rev-vdW-DF2 gives Ru(acac)2(CO)2 adsorbed on Ru(0001) precovered with 23.9 B per nm² (1.59 nm² cell, acac: acetylacetonate) (remark: the surface itself rearranges; the search may have missed a lower arrangement of the layer) a shortest O-B distance (adsorbate O, surface B) of 1.44 angstrom, a shortest C-B distance (adsorbate C, surface B) of 1.56 angstrom, a longest carbon-carbon bond length in the adsorbate of 1.51 angstrom, a largest Ru-O bond length inside the adsorbate of 2.23 angstrom, a largest C-O bond length inside the adsorbate of 1.38 angstrom and a largest Ru-C bond length inside the adsorbate of 1.93 angstrom.